DFT results

Task: estimate the DFT-LDA result for C7F5N in Pc.
Answer: theoretical minimum direct band gap 3.677 eV